Q: What does r2SCAN give for Mg3HfNi8 [R3m]?
A: The ρλ product along the least favorable axis is 10.8 ×10⁻¹⁶ Ω m².

Task: estimate the r2SCAN result for Sr3Sn2Ge2 [Immm].
Answer: ρλ product along the least favorable axis 72.9 ×10⁻¹⁶ Ω m²